When a (110)-oriented AgInNaY surface (space group P4mm) (5.1-Å-thick slab) is calculated with PBE, the surface energy γ is 0.55 J/m².

When a (11-20)-oriented AlB2-type yttrium diboride surface (8.2-Å-thick slab) is calculated with PET-MAD-S 1.6 (machine-learned potential), the surface energy γ is 2.18 J/m².

When a (110)-oriented anatase iridium(IV) oxide surface (8.2-Å-thick slab) is calculated with PBEsol, the surface energy γ is 1.68 J/m².

Experimentally, TiO2 (brookite, Pbca) has a mean surface energy of 1 J/m² (calorimetry). We ran WC on a (010) slab of brookite (titanium(IV) oxide) (9.2-Å-thick slab) (remark: doubtful: it includes the strain energy of another functional's geometry) and found that its surface energy γ is 1.14 J/m².

We ran PW91 on a (10-10)-oriented hexagonal cadmium(II) telluride surface (8.1-Å-thick slab) (remark: doubtful: it includes the strain energy of another functional's geometry) and found that its surface energy γ is 0.25 J/m².

When the (001) surface of GaAlS3 (space group C2/m) (6.9 Å film) is calculated with LDA (remark: doubtful: it includes the strain energy of another functional's geometry), the surface energy γ is 0.86 J/m².

We ran WC on a (100)-oriented AsBaFe2P surface (space group I4mm) (7.7-Å-thick slab) (remark: doubtful: it includes the strain energy of another functional's geometry) and found that its surface energy γ is 1.68 J/m².

We ran SevenNet-l3i5 (machine-learned potential) on the (11-20) surface of MnFeNi (space group P3m1) (4.9 Å film) and found that its surface energy γ is 2.23 J/m².

We ran MS2 on a (10-10)-oriented wurtzite cadmium(II) selenide surface (space group P6_3mc) (3.8-Å-thick slab) (remark: doubtful: it includes the strain energy of another functional's geometry) and found that its surface energy γ is 0.26 J/m².

We ran PBE+D3(BJ) on the (11-20) surface of SrLa (space group P-6m2) (11.6 Å film) (remark: doubtful: it includes the strain energy of another functional's geometry) and found that its surface energy γ is 0.71 J/m².

We ran PBE on a (110)-oriented MnV surface (space group Pm-3m) (12.1-Å-thick slab) (remark: doubtful: it includes the strain energy of another functional's geometry) and found that its surface energy γ is 3.13 J/m².

When a (001)-oriented Au2Pd surface (space group I4/mmm) (17.8-Å-thick slab) is calculated with EAM (force field), the surface energy γ is 1.11 J/m².

We ran PBEsol+D3 on a (001)-oriented tetragonal gamma-lithium metaaluminate surface (6.3-Å-thick slab) (remark: doubtful: it includes the strain energy of another functional's geometry) and found that its surface energy γ is 1.85 J/m².

When the (010) surface of TiNbMo2 (space group Imm2) (6.7 Å film) is calculated with r2SCAN, the surface energy γ is 2.66 J/m².

We ran MACE-MPA-0 (machine-learned potential) on a (010)-oriented NiPdSi2 surface (space group Pmn2_1) (16.1-Å-thick slab) and found that its surface energy γ is 1.54 J/m².

Experiment gives the (110) surface of GaAs (F-43m) a surface energy of 0.76 J/m² (single crystal, (110) face, double cantilever beam). When a (110)-oriented zinc-blende gallium monoarsenide surface (14.2-Å-thick slab) is calculated with MACE-MPA-0+D3(BJ) (machine-learned potential), the surface energy γ is 0.83 J/m².